First-principles data

monoclinic Zr₂Ti₂NbN₅ (space group #12) / MACE-MPA-0 (machine-learned potential) / VRH shear modulus G: 114.6 GPa / Young's modulus E in the Hill approximation: 299.8 GPa / Poisson's ratio from the Hill-averaged bulk and shear moduli: 0.308 / longitudinal sound velocity vl (polycrystalline): 7.860 km/s / polycrystalline transverse sound velocity: 4.143 km/s / ΘD (elastic): 620.7 K
HfZrTiSiO8 (space group P2) / DFT (PBEsol) / volumetric mass density: 5.516 g cm⁻³ / average nearest-neighbor distance ⟨dNN⟩: 1.879 Å / unit cell dimension a: 5.370 Å / unit cell dimension b: 5.409 Å / c lattice constant: 5.563 Å / interaxial angle β in the conventional cell: 118.1 deg
monoclinic AlInGaPSb₂ (space group #4), neutral antimony on the phosphorus site, 24-atom cell, from the pure elements / PET-OMAD-S (machine-learned potential) / defect formation energy: 0.50 eV
strontium sulfide, thin (001)-oriented layer, about 9 Å thick, with Pb for the outermost Sr / optB88-vdW / conduction band minimum below the vacuum level: 3.44 eV